First-principles data

Task: estimate the HSE06 result for a Zn_i center in bixbyite indium sesquioxide (charge +2).
Answer: nearest-neighbor Zn–O distance (3 O atoms) 2.09 angstrom, Zn–O stretching force constant for the 3 nearest O neighbors 2.4 eV/Å², d(Zn–O) for the 4th–6th nearest O atoms 2.31 angstrom, k_stretch(Zn–O) for the 4th–6th nearest O -0.9 eV/Å², shortest Zn–In interatomic distance 2.59 angstrom and radial force constant of the shortest Zn–In pair 6.3 eV/Å²